DFT results

HSE06 ΔSCF on r2SCAN+rVV10 geometries gives a Cl atom (in Cl2Ga; bonded to Ga; one of 2 alike) of reacted GaCl3 (split into Cl2Ga (on O) and Cl (on Zn)) on amorphous InGaZnO₄ with 6.9 OH groups/nm² (adsorption density 0.86 nm⁻²) (remark: its lab check passed, but had no case like this; one small patch, and a learned potential made the glass; the surface is metastable, as it has a lower form; other products may be lower) a core-level Cl 2p3/2 binding energy (from the vacuum level of the adsorbate-free surface, calibrated to one measured line) of 204.15 eV. ωB97M-V//ωB97X-D3(BJ) predicts that gaseous Sn(OAc)⁻ (triplet, rearranged, anion of: (acetato)tin) (remark: the singlet is spin-contaminated, so the true gap is probably about twice this) has an electronic energy of the singlet relative to the triplet of 0.18 eV. r2SCAN+rVV10 predicts that the reaction HCl(g) → Cl(surface) + 1/2 H2(g) on Mo(110) + 7.2 Cl/nm² (adsorbed on the bare surface) (A = 0.84 nm² per surface cell) (remark: this method missed its lab check) has a mean reaction energy (from zero up to this coverage) of -2.18 eV. scalar-relativistic ωB97M-V gives a free pair of neutral sulfur and molybdenum atoms (lowest electronic state found, relative to the separated-atom limit) (remark: not checked against measurements) an interaction energy (1.8 Å apart) of -1.834 eV and an interaction energy (2 Å apart) of -3.465 eV. CCSD(T)//ωB97X-D3(BJ) predicts that the gas-phase dissociative electron attachment e⁻ + AlCpCl → AlCl + Cp⁻ (remark: not checked against measurements) has a thermochemical threshold energy at 0 K of -0.27 eV. TASK on r2SCAN geometries gives P63mc GaN containing 1.2×10²¹ cm⁻³ of Si_Ga substitutional defects (2.78% of Ga sites) (regularly spaced neutral dopants, constrained to the pristine r2SCAN cell, no SO coupling) (remark: not checked against measurements) a band velocity relative to the undoped band's (corrected for the array's band folding, at the Fermi surface) of 0.99, a spectral weight kept by the unfolded band (at the Fermi surface) of 98 %, a share of the band on Si (at the Fermi surface) of 0.7 % and a share of the band on the replaced atom before doping (at the Fermi surface) of 1.0 %. r2SCAN meta-GGA gives an O atom (bonded to 1 In, 1 Ga and 1 Zn; 2.63 Å from the defect) at an O vacancy holding one H (charge +1; as H on metal; the missing O was bonded to 1 In, 2 Ga and 1 Zn; nearest metals Ga at 1.8 Å, Zn at 2.0 Å, Ga at 2.3 Å, In at 2.6 Å and In at 3.3 Å) in amorphous phase of In-Ga-Zn-O with 2:1:3 cation stoichiometry (remark: such values missed their lab check; a learned potential made the glass; the sign means little, as η is near 1) a quadrupole coupling C_Q of ¹⁷O of 4.84 MHz and a field-gradient asymmetry η of 0.99. ωB97M-V/C-PCM//B3LYP-D4 predicts that aqueous Si–N cleavage of the Si(NHSiH₃)₂F-NHSiH₃ cluster model of SiN_x with water as the reactant and HF as the promoter (plus 3 explicit H2O, etchant conc. 1 M, proceeding associatively) (remark: this method missed its lab check; the change with temperature is unreliable; ωB97M-V's Si-N barriers are far below those from measured etch rates) has a log10 of the Eyring rate per bond in s⁻¹ (80 °C, 1 mol/L of etchant) of 0.9. PBEsol ΔSCF on r2SCAN geometries gives a vacant S site in 2H-tungsten(IV) sulfide (2H polytype, at the measured lattice, charge 0, atom: S with 3 W at 2.37 Å, 3.2 Å from the defect) (remark: such values missed their lab check, which had only other elements) a core-level S 2p binding-energy shift (relative to the perfect crystal) of -0.09 eV. DFT (PBEsol) gives the band of the umbrella of CH3 bonded to N (mixed with the antisymmetric deformation of CH3 bonded to N; 4 modes per cell) at the reacting site before the step O-H* + O-Hf(NEtMe)3* → (O)2Hf(NEtMe)2* + HNEtMe (earlier: Hf(NEtMe)4 binds at O-H and loses NEtMe as HNEtMe) on amorphous SiO2 with 4.1 OH per nm² (1.5 nm² cell) (remark: such values missed their lab check in r2SCAN+rVV10; one small patch, and a learned potential made the glass) a harmonic wavenumber (intensity-weighted mean) of 1382 cm-1. DD-r2SCAN gives O-site N adjacent to a vacant O site in hexagonal lanthanum sesquioxide (global-minimum configuration found for each charge state) (remark: not checked against measurements) a transition level above valence band (0/-1) of 4.87 eV, a pressure coefficient of the transition level's height above the valence band (0/-1) of 25 meV/GPa and a pressure coefficient of the transition level's depth below the conduction band (0/-1) of -22 meV/GPa. PBE0-D3(BJ)//ωB97X-D3(BJ) predicts that the removal of one oxygen atom from an isolated SO₂(OH) molecule to leave SO(OH) (remark: not checked against measurements) has a bond dissociation energy at 0 K of 3.80 eV. r2SCAN meta-GGA predicts that an O atom (bonded to 3 Ga; 2.70 Å from the defect) at interstitial H (charge -1; as a hydroxyl; nearest metals Ga at 2.4 Å, Ga at 2.7 Å, Ga at 3.6 Å, Ga at 3.7 Å and Ga at 3.7 Å) in a-Ga₂O₃ (remark: not checked against measurements; a learned potential made the glass; metals trap two of the electrons, and in HSE06 such forms are almost never as stable as charge +1; without the cell's charged background, about 0.2 eV higher per unit of positive charge; with the core hole its sign may differ) has an initial-state O 1s binding-energy shift (relative to its element's mean in the defect-free film) of 0.06 eV and an initial-state O 1s binding-energy shift (relative to the same atom without the defect) of 0.12 eV. transition-state theory on ωB97M-V//r2SCAN+rVV10 predicts that AsH3 adsorbed on amorphous HfO₂ with 6.7 OH/nm² (A = 1.19 nm², P = 10 Pa) (remark: not checked against measurements; one patch of a glass that a learned potential made) has a log10 of the equilibrium fractional coverage by the intact molecule, ignoring reactions (250 °C) of -5.8. HSE06 hybrid DFT gives In-site Cu in c-diindium trioxide (In site with O coordination number 6 and average bond distance 2.18 Å, supercell moment 2 μB for charge 0, 1 μB for charge -1, metastable atomic arrangement for charge -1) (remark: the host also self-traps holes; from an extrapolated curve; such barriers missed their lab check, and real ones can be far lower) a classical capture barrier from the configuration-coordinate curves (hole capture at charge -1) of 0.23 eV. r2SCAN meta-GGA predicts that an O atom (bonded to 2 In and 1 Ga; 2.91 Å from the defect) at an O vacancy holding one H (charge +1; as H on metal; the missing O was bonded to 2 In, 1 Ga and 1 Zn; nearest metals Ga at 1.9 Å, Zn at 2.5 Å, In at 2.7 Å, In at 3.1 Å and In at 3.6 Å) in amorphous In-Ga-Zn oxide (In:Ga:Zn = 3:2:1) (remark: such values missed their lab check; a learned potential made the glass) has a quadrupole coupling C_Q of ¹⁷O of 5.13 MHz and a field-gradient asymmetry η of 0.20. RPBE on r2SCAN geometries predicts that the (0001) I2 intrinsic stacking fault in titanium (Ti) [P6₃/mmc, No. 194] (3% compressive strain normal to the plane, including the work done against the constant normal stress) (remark: not checked against measurements) has a fault energy of 341 mJ/m². HSE06 on r2SCAN+rVV10 geometries gives polar orthorhombic (Pca21) ZrO₂ (0% biaxial strain relative to the polar phase's (111) plane, lowest-energy orientation for this phase) (remark: not checked against measurements) an energy relative to the polar Pca21 film of 0.0 meV per formula unit. transition-state theory on rev-vdW-DF2//r2SCAN+rVV10 gives tetrakis(tert-butoxo)hafnium adsorbed on a full inhibitor layer of trimethoxy(propyl)silane (bound by Si(nPr)(OMe)3 → SiC5H13O2* + CH2O* + ½ H2; 2.0 per nm²) on bare tungsten(110) (A = 1.48 nm², P = 10 Pa) (remark: not checked against measurements; with estimated vibrations) a log10 of the equilibrium fractional coverage by the intact molecule, ignoring reactions (250 °C) of -9.2. B2GP-PLYP-D3(BJ)//ωB97X-D3(BJ) gives the gas-phase DEA channel Mo(PF₃)₃ + e⁻ → Mo(PF₃)₂⁻ + PF₃ (remark: not checked against measurements) a thermochemical threshold energy at 0 K of 1.05 eV. HISS predicts that N on O's site in amorphous In-Zn oxide (In:Zn = 1:1) (at an O site originally bonded to In at 2.08 Å, In at 2.09 Å, In at 2.26 Å, In at 2.33 Å) (remark: a learned potential made the glass; not checked against measurements, and a related check on crystals missed; a single hole may be bound too weakly; one site in one model) has a transition level below conduction band (+1/0) of 1.21 eV and a transition level above valence band (+1/0) of 1.64 eV. r2SCAN-D4//ωB97X-D3(BJ) gives the appearance of Br⁺ from gaseous MoBr(CO)₄ under electron impact (co-products: Mo(CO)₄ + 2 e⁻) (remark: not checked against measurements) a thermochemical threshold energy at 0 K of 14.40 eV. r2SCAN-D4/SMD//B3LYP-D4 with 12 explicit outer waters gives the aqueous equilibrium [AsO2(HO2)2]⁻ + H2O ⇌ [AsO2(HO2)2(OH)]²⁻ + H⁺ (ligand, in any protonation state: peroxide) (remark: the same calculation in ωB97M-V/SMD missed its lab check; the method's mean absolute error on like measurements is 2.6 log units; a structure keeps a stray imaginary mode) a pKa at 25 °C of 7.3. RPBE gives a single Cu adatom at an Si-substituted B-type step of Cu(111), with every second edge atom replaced by Si (remark: the same calculation in r2SCAN+rVV10 missed its lab check on metal adatoms; the added element's arrangement is assumed) an adsorption energy at the step's foot, from the free atom (negative if bound) of -2.808 eV.